an a-SiO2/largely crystalline HfO2 stack with a dipole layer of 75% Ta/25% Zr oxide was studied in r2SCAN with HSE06's opening (remark: a learned potential made the glass), where its calculated slab gap equals 4.829 eV.
an a-SiO2/largely crystalline HfO2 stack with a dipole layer of 75% Nb/25% B oxide was studied in r2SCAN with HSE06's opening (remark: a learned potential made the glass), where its calculated slab gap equals 4.196 eV.
Within r2SCAN with HSE06's opening, amorphous SiO2/predominantly crystalline HfO2 with an oxide layer of magnesium at 10.9×10¹⁴ cations/cm² (remark: a learned potential made the glass; this method failed its lab check) is found to have a calculated slab gap of 4.799 eV.
an a-SiO2/mostly crystalline HfO2 interface with a 50/50 V/Y mixed-oxide layer at 3.6×10¹⁴ cations per cm² was studied in r2SCAN with HSE06's opening (remark: a learned potential made the glass; this method failed its lab check), where its calculated slab gap equals 3.471 eV.